formula	space group	system	method	remark	result
Li3PS4	I-42m	-	DFT (PBEsol)	without LO-TO splitting	highest Γ-point phonon frequency 529 cm⁻¹
YSc2In3Te4S2	C2	-	HLE17	doubtful	electron band mass 1.39 m₀
NiSnGe	F-43m	-	optB88-vdW	-	E_form -0.13 eV per atom
C15 TiCo2	-	-	r2SCAN meta-GGA	without LO-TO splitting	highest Γ-point phonon frequency 383 cm⁻¹
Hf2PtAl3	Cmmm	on the lattice of Ti2PtAl3	r2SCAN meta-GGA	without LO-TO splitting	highest Γ-point phonon frequency 375 cm⁻¹
Ba2Sn3O8	C2/m	-	HSE06 hybrid DFT	without LO-TO splitting	highest Γ-point phonon frequency 629 cm⁻¹
Rb2HgSe2	I4/mmm	-	DFT (PBEsol)	-	directionally averaged long-wavelength refractive index 1.888
TaCo	Pm-3m	on the lattice of VCo	DFT (PBEsol)	-	magnetization M 0.00 μB per atom
PbSe2	I4/mcm	at 0.5 GPa	r2SCAN meta-GGA	doubtful: the k-mesh, or the interpolation on it, may be too coarse; without LO-TO splitting	highest Γ-point phonon frequency 272 cm⁻¹
BeCdSe2	Cm	-	DFT (PBEsol)	-	lowest q = 0 optical phonon frequency ν_opt (minus sign if imaginary) 38.09 cm⁻¹; ⟨ε∞⟩ 7.017; directionally averaged long-wavelength refractive index 2.649
TaMoS3Te	P3m1	+2% biaxial strain in the (0001) plane	r²SCAN+D3(BJ)	doubtful: two programs disagree under rVV10	DOS near EF (about ±0.2 eV) 0.234 states/eV per atom
Co2Si2Ge	P-3m1	-	SCAN	-	cell volume per atom 12.1 Å3/atom